When ScMgHf2N [#123] is calculated with r2SCAN meta-GGA, the permittivity at 633 nm (ε1) is 4.0 and the permittivity at 633 nm (ε2) is 16.

We ran r2SCAN meta-GGA on Ti4C3Sb [#194] and found that its permittivity at 633 nm (ε1) is -1.3 and its permittivity at 633 nm (ε2) is 16.

When RhPd3Ge2 [#26] is calculated with r2SCAN meta-GGA, the permittivity at 633 nm (ε1) is -0.12 and the permittivity at 633 nm (ε2) is 22.

When ScHfAl [#194] is calculated with r2SCAN meta-GGA, the permittivity at 633 nm (ε1) is 1.2 and the permittivity at 633 nm (ε2) is 13.

When Mg2AgGe2 [#127] is calculated with r2SCAN meta-GGA, the permittivity at 633 nm (ε1) is 2.2 and the permittivity at 633 nm (ε2) is 27.

When La2Ag3Ga [Imm2] is calculated with r2SCAN meta-GGA, the permittivity at 633 nm (ε1) is -5.3 and the permittivity at 633 nm (ε2) is 14.

When MgCoNi [#74] is calculated with r2SCAN meta-GGA, the permittivity at 633 nm (ε1) is -11 and the permittivity at 633 nm (ε2) is 18.

When Pd3In2Bi2 [R-3m] is calculated with r2SCAN+rVV10, the permittivity at 633 nm (ε1) is -4.0 and the permittivity at 633 nm (ε2) is 16.

We ran r2SCAN meta-GGA on BaLaAg4 [Pmmm] and found that its permittivity at 633 nm (ε1) is -8.4 and its permittivity at 633 nm (ε2) is 12.

We ran r2SCAN meta-GGA on Pd7SnP2 [#139] and found that its permittivity at 633 nm (ε1) is -5.4 and its permittivity at 633 nm (ε2) is 17.

We ran r2SCAN meta-GGA on Sc4Ru2RhIn [#166] and found that its permittivity at 633 nm (ε1) is -2.1 and its permittivity at 633 nm (ε2) is 13.

We ran r2SCAN meta-GGA on Ag5SF5 [#12] and found that its permittivity at 633 nm (ε1) is -1.4 and its permittivity at 633 nm (ε2) is 6.9.

When Ti4MnBe3 [P4/mmm] is calculated with r2SCAN meta-GGA, the permittivity at 633 nm (ε1) is 13 and the permittivity at 633 nm (ε2) is 28.

When Zn2In [#227] is calculated with r2SCAN meta-GGA, the permittivity at 633 nm (ε1) is -48 and the permittivity at 633 nm (ε2) is 8.6.

When Mg3IrGa3 [#12] is calculated with r2SCAN meta-GGA, the permittivity at 633 nm (ε1) is -9.2 and the permittivity at 633 nm (ε2) is 17.

We ran r2SCAN meta-GGA on Pd4Pt [I4/m] and found that its permittivity at 633 nm (ε1) is -19 and its permittivity at 633 nm (ε2) is 19.